Computed values

Crystal	Symmetry	Method	Result
Au11Sr3	Immm	r2SCAN meta-GGA	per-atom electron population of the occupied Au(5d) states 9.8; occupied Au 5d band center relative to the Fermi level -4.20 eV
AlFe3Nb2	P63/mmc	r2SCAN meta-GGA	per-atom electron population of the occupied Nb(4d) states 4.3; occupied Nb 4d band center relative to the Fermi level -2.25 eV; per-atom electron population of the occupied Fe(3d) states 6.7; occupied Fe 3d band center relative to the Fermi level -2.62 eV; per-atom electron population of the occupied Al(3p) states 2.5; occupied Al 3p band center relative to the Fermi level -3.20 eV
AlBeB	F-43m	r2SCAN meta-GGA	per-atom electron population of the occupied Al(3p) states 1.6; occupied Al 3p band center relative to the Fermi level -6.33 eV; per-atom electron population of the occupied B(2p) states 3.1; occupied B 2p band center relative to the Fermi level -4.15 eV
BiLa2AsO6	Cmc21	r2SCAN meta-GGA	per-atom electron population of the occupied La(5d) states 1.1; normalized first moment of the occupied La 5d projected density of states about the VBM -3.21 eV; per-atom electron population of the occupied La(4f) states 0.2; normalized first moment of the occupied La 4f projected density of states about the VBM -2.23 eV; per-atom electron population of the occupied Bi(6s) states 1.7; normalized first moment of the occupied Bi 6s projected density of states about the VBM -8.15 eV
Na3OI	Pm-3m	r2SCAN meta-GGA	per-atom electron population of the occupied O(2p) states 5.4; normalized first moment of the occupied O 2p projected density of states about the VBM -0.28 eV; per-atom electron population of the occupied I(5p) states 5.6; normalized first moment of the occupied I 5p projected density of states about the VBM -3.07 eV
PrKF4	Pnma	r2SCAN meta-GGA	per-atom electron population of the occupied K(3p) states 6.0; normalized first moment of the occupied K 3p projected density of states about the VBM -9.15 eV; per-atom electron population of the occupied Pr(5d) states 1.0; normalized first moment of the occupied Pr 5d projected density of states about the VBM -2.02 eV; per-atom electron population of the occupied F(2p) states 5.6; normalized first moment of the occupied F 2p projected density of states about the VBM -1.11 eV
Cr2V4O13	P21/c	r2SCAN+U	per-atom electron population of the occupied Cr(3d) states 4.0; normalized first moment of the occupied Cr 3d projected density of states about the VBM -2.41 eV; per-atom electron population of the occupied V(3d) states 2.9; normalized first moment of the occupied V 3d projected density of states about the VBM -4.20 eV; per-atom electron population of the occupied O(2p) states 4.8; normalized first moment of the occupied O 2p projected density of states about the VBM -3.32 eV
PdBa4SI2	P2/m	r2SCAN+rVV10	per-atom electron population of the occupied Ba(5p) states 6.0; occupied Ba 5p band center relative to the Fermi level -14.64 eV; per-atom electron population of the occupied Pd(4d) states 9.7; occupied Pd 4d band center relative to the Fermi level -3.05 eV; per-atom electron population of the occupied S(3p) states 5.4; occupied S 3p band center relative to the Fermi level -3.91 eV
Ni3Cr2TiP6O24	R3	r2SCAN+U	per-atom electron population of the occupied P(3p) states 1.0; occupied P 3p band center relative to the Fermi level -5.66 eV; per-atom electron population of the occupied O(2p) states 5.0; occupied O 2p band center relative to the Fermi level -3.51 eV
SnPd2SrSi	P4/nmm	r2SCAN meta-GGA	per-atom electron population of the occupied Pd(4d) states 9.4; occupied Pd 4d band center relative to the Fermi level -3.56 eV; per-atom electron population of the occupied Sn(5s) states 1.5; occupied Sn 5s band center relative to the Fermi level -7.44 eV; per-atom electron population of the occupied Sn(5p) states 2.9; occupied Sn 5p band center relative to the Fermi level -3.02 eV
LiInSn2Cl6	R3	r2SCAN+rVV10	per-atom electron population of the occupied In(5s) states 1.9; normalized first moment of the occupied In 5s projected density of states about the VBM -2.63 eV; per-atom electron population of the occupied In(5p) states 0.8; per-atom electron population of the occupied Sn(5s) states 1.9; normalized first moment of the occupied Sn 5s projected density of states about the VBM -4.93 eV; per-atom electron population of the occupied Sn(5p) states 1.4
C16H12N2O	P1	r2SCAN+rVV10	per-atom electron population of the occupied C(2p) states 2.8; normalized first moment of the occupied C 2p projected density of states about the VBM -4.61 eV; per-atom electron population of the occupied H(1s) states 0.7; normalized first moment of the occupied H 1s projected density of states about the VBM -5.12 eV; per-atom electron population of the occupied O(2p) states 4.2; normalized first moment of the occupied O 2p projected density of states about the VBM -4.71 eV
Zr2TiAgO	P4/mmm	r2SCAN meta-GGA	per-atom electron population of the occupied O(2p) states 4.8; occupied O 2p band center relative to the Fermi level -7.69 eV
CaAu3Si	P4/nmm	r2SCAN meta-GGA	per-atom electron population of the occupied Au(5d) states 9.7; occupied Au 5d band center relative to the Fermi level -5.03 eV; per-atom electron population of the occupied Si(3p) states 3.4; occupied Si 3p band center relative to the Fermi level -3.95 eV
Pt7Co	Fm-3m	r2SCAN meta-GGA	per-atom electron population of the occupied Co(3d) states 7.5; occupied Co 3d band center relative to the Fermi level -2.91 eV; per-atom electron population of the occupied Pt(5d) states 8.9; occupied Pt 5d band center relative to the Fermi level -3.55 eV
BaZn2(BO3)2	P212121	r2SCAN meta-GGA	per-atom electron population of the occupied Ba(5p) states 5.9; normalized first moment of the occupied Ba 5p projected density of states about the VBM -10.61 eV; per-atom electron population of the occupied Zn(3d) states 9.9; normalized first moment of the occupied Zn 3d projected density of states about the VBM -4.28 eV; per-atom electron population of the occupied B(2p) states 1.1; normalized first moment of the occupied B 2p projected density of states about the VBM -4.44 eV
rubidium hexafluorostannate	P-3m1	r2SCAN meta-GGA	per-atom electron population of the occupied F(2p) states 5.7; normalized first moment of the occupied F 2p projected density of states about the VBM -0.90 eV
Zn7Ir	Fm-3m	r2SCAN meta-GGA	per-atom electron population of the occupied Ir(5d) states 8.6; occupied Ir 5d band center relative to the Fermi level -2.87 eV; per-atom electron population of the occupied Zn(3d) states 10; occupied Zn 3d band center relative to the Fermi level -7.96 eV
Co3B7O13Cl	R3c	r2SCAN+U	per-atom electron population of the occupied Co(3d) states 7.2; normalized first moment of the occupied Co 3d projected density of states about the VBM -2.47 eV; per-atom electron population of the occupied B(2p) states 1.1; normalized first moment of the occupied B 2p projected density of states about the VBM -5.94 eV; per-atom electron population of the occupied O(2p) states 5.0; normalized first moment of the occupied O 2p projected density of states about the VBM -3.78 eV
V2CdCs2O6Cl2	Cm	r2SCAN meta-GGA	per-atom electron population of the occupied O(2p) states 4.8; normalized first moment of the occupied O 2p projected density of states about the VBM -2.21 eV; per-atom electron population of the occupied Cl(3p) states 5.7; normalized first moment of the occupied Cl 3p projected density of states about the VBM -0.82 eV
Rh2PtGa3	P-3m1	r2SCAN meta-GGA	per-atom electron population of the occupied Rh(4d) states 8.4; occupied Rh 4d band center relative to the Fermi level -3.07 eV; per-atom electron population of the occupied Pt(5d) states 9.0; occupied Pt 5d band center relative to the Fermi level -4.40 eV; per-atom electron population of the occupied Ga(4s) states 1.0; occupied Ga 4s band center relative to the Fermi level -8.27 eV
AuPd6Ba2P	C2/m	r2SCAN meta-GGA	per-atom electron population of the occupied P(3p) states 3.6; occupied P 3p band center relative to the Fermi level -4.57 eV
TaKCl2F4	P42/mcm	r2SCAN meta-GGA	per-atom electron population of the occupied F(2p) states 5.5; normalized first moment of the occupied F 2p projected density of states about the VBM -2.75 eV
Y3Mg3Cu2Ga	P-62m	r2SCAN meta-GGA	per-atom electron population of the occupied Ga(4p) states 3.4; occupied Ga 4p band center relative to the Fermi level -2.14 eV